Simulation summary

We ran DFT (PBEsol) on NiAs-type chromium monotelluride (+5.4% [1$\bar{1}$00]/[0001] shear strain) and found that its density of states within about 0.2 eV of the Fermi level is 0.584 states/eV per atom, its spin polarisation near the Fermi level is 41.81 % and its largest spin moment on one atom is 3.576 μB. When unstrained CrTe (NiAs type, P63/mmc) is measured, the ordered moment is 2.45 μB (for Cr).

We ran DFT (r2SCAN) on B2 lithium auride and found that its volume is 15 Å³/atom.

When Cd2ZnS2Se (Imm2) (-3.6% uniaxial strain along [010], other dimensions held) is calculated with HSE06@PBE, the theoretical band gap is 2.1 eV.

When Sr$_{2}$TaSnO$_{6}$ (#123) is calculated with MACE-MPA-0 (machine-learned potential), the volume is 14 Å³/atom.

When Sn$_{3}$SiC$_{2}$ (#156) (biaxially strained by +2.4% in the (0001) plane, cell otherwise fixed) is calculated with r²SCAN+rVV10, the density of states within about 0.2 eV of the Fermi level is 0.294 states/eV per atom, the energy relative to the unstrained cell is 15.75 meV/atom and the mean in-plane stress, positive in tension is 5.205 GPa.

We ran DFT (PBE) on Sr2HgCrS4 (P4/mmm) (+4.5% shear strain between [001] and [100]) and found that its net magnetic moment is 0.0 μB/atom.

When ScTaMo$_{4}$ (#216) is calculated with DFT (PBEsol) (remark: doubtful: it includes the strain energy of another functional's geometry), the formation energy is 0.0 eV/atom.

We ran SevenNet-l3i5 (machine-learned potential) on a 2D sheet of Si$_{2}$AsP (biaxially strained in plane by -1%) and found that its energy relative to the unstrained cell is 1.553 meV/atom and its mean in-plane stress, positive in tension is -0.799 N/m.

We ran HSE06@PBE on InGa$_{3}$O$_{6}$ (#8) (pressurized to 1.5 GPa) and found that its theoretical band gap is 3.4 eV. In the lab, (In0.25Ga0.75)2O3 (alloy) shows a band gap of 4.55 eV (film).

When orthorhombic calcium chloride (#58) (under biaxial strain of +2.4% in the (010) plane) is calculated with DFT (PBE), the lattice constant a is 6.554 Å, the lattice constant b is 6.266 Å, the lattice constant c is 4.297 Å, the density is 2.089 g/cm³, the mean distance to the nearest neighbour is 2.771 Å and the shortest distance from Cl to its first shell of neighbours is 2.771 Å. As measured, CaCl2 (Pnnm) has a = 6.24, c = 4.2 Å (on the paper's own axes). As measured, unstrained CaCl2 (Pnnm) has a density of 2.15 g/cm³ (given as specific gravity).

We ran DFT (PBE) on PdIn$_{2}$ (#160) and found that its density is 8.693 g/cm³, its mean distance to the nearest neighbour is 2.793 Å, its lattice constant a is 3.346 Å, its lattice constant c is 19.86 Å and its mean distance from the Pd site to its 6 nearest neighbours is 2.796 Å.

We ran DFT-LDA on TaW$_{2}$MoS$_{8}$ (#156) (uniaxially strained by -1.5% along [1$\bar{1}$00]) and found that its theoretical band gap is 0.0 eV.

We ran GLLB-SC on zinc-blende GaP (F-43m) (-1.2% biaxial strain in the (001) plane) and found that its theoretical band gap is 2.4 eV. Experimentally, unstrained GaP (zincblende, F-43m) has a band gap of 2.27 eV (300 K, indirect).

We ran DFT (PBE) on MgZn$_{6}$Se$_{7}$ (#160) (under biaxial strain of -0.8% in the (0001) plane) and found that its hole mass (harmonic mean over directions) is 0.270 m_e, its energy relative to the unstrained cell is 1.250 meV/atom and its mean in-plane stress, positive in tension is -0.923 GPa.

We ran DFT (PBE) on TiMoC (#119) (under biaxial strain of +0.5% in the (001) plane) and found that its volume is 13 Å³/atom.

We ran DFT (PBEsol) on alpha-alane (AlH$_{3}$) (uniaxially strained by +2% along [0001]) and found that its lowest optical phonon at the zone centre (negative if imaginary) is 281.4 cm⁻¹.

We ran DFT (PBEsol) on a sheet of AgF2 (remark: doubtful) and found that its lattice constant a is 3.834 Å.

When CaZn$_{2}$P$_{2}$ (#164) (under biaxial strain of +0.75% in the (11$\bar{2}$0) plane) is calculated with HSE06@PBE, the theoretical band gap is 1.5 eV.

We ran DFT (PBE) on bilayer iridate Sr$_{3}$Ir$_{2}$O$_{7}$ (#139) and found that its density of states within about 0.4 eV of the Fermi level is 0.524 states/eV per atom.

We ran SevenNet-0 (machine-learned potential) on Mn3Fe4Ni (C2/m) (remark: doubtful: it relaxed to a cell whose proportions differ from the given one's by over 8%) and found that its formation energy is 0.1 eV/atom.

When In4TeSeS2 (Pm) is calculated with DFT (PBEsol), the shortest distance from Te to its first shell of neighbours is 2.815 Å and the longest distance from Te to its first shell of neighbours is 2.878 Å.

When Al$_{2}$SeS (#187) is calculated with GW (G₀W₀@PBEsol), the theoretical band gap is 2.2 eV.

We ran DFT (PBE) on Zn$_{3}$Ga$_{2}$O$_{6}$ (#160) (+1.5% [11$\bar{2}$0]/[1$\bar{1}$00] shear strain) and found that its mean distance to the nearest neighbour is 1.979 Å, its shortest distance from Zn to its first shell of neighbours is 1.992 Å and its longest distance from Zn to its first shell of neighbours is 1.999 Å.

We ran DFT (PBE) on Pt$_{2}$SiGe (#26) and found that its volume is 16 Å³/atom.

When lithium formate monohydrate (LiCH$_{3}$O$_{3}$) (under biaxial strain of -1.5% in the (001) plane) is calculated with optB88-vdW (remark: doubtful), the hole mass (harmonic mean over directions) is 4.886 m_e.

When Cd$_{3}$CoMn$_{8}$O$_{16}$ (#21) is calculated with DFT (r2SCAN), the largest spin moment on one atom is 3.740 μB.

When TiGeO$_{4}$ (#14) (uniaxially strained by -3% along [100]) is calculated with DFT (PBEsol), the energy relative to the unstrained cell is 6.683 meV/atom and the uniaxial stress, positive in tension is -6.863 GPa.

When LaYRu6Si4 (Pmmm) (-3% biaxial strain in the (010) plane) is calculated with DFT (PBEsol), the volume is 16 Å³/atom.

When Zn$_{3}$SeTe$_{2}$ (#119) (uniaxially strained by +2.4% along [001]) is calculated with DFT (PBEsol) (remark: doubtful), the static dielectric constant is 12.

We ran DFT (PBE) on scheelite zirconium germanate and found that its lattice constant a is 4.913 Å, its lattice constant c is 10.68 Å, its density is 5.873 g/cm³ and its mean distance to the nearest neighbour is 1.862 Å. As measured, it has a = 4.87, c = 10.57 Å (scheelite type).

We ran DFT (PBEsol) on HfZrSi$_{2}$O$_{8}$ (#119) (uniaxially strained by -2.4% along [100]) and found that its hole mass (harmonic mean over directions) is 2.101 m_e, its energy relative to the unstrained cell is 8.016 meV/atom and its uniaxial stress, positive in tension is -9.721 GPa.

We ran DFT (PBE) on MnFe$_{2}$Co (#166) (+2% [11$\bar{2}$0] uniaxial strain, lateral dimensions fixed) (remark: doubtful) and found that its mean distance to the nearest neighbour is 2.493 Å, its shortest distance from Co to its first shell of neighbours is 2.499 Å and its longest distance from Co to its first shell of neighbours is 2.544 Å.